{"formula": "Fe5Ni3", "sg": "Cmmm", "xc": "r2SCAN", "bulk modulus K [GPa]": 180}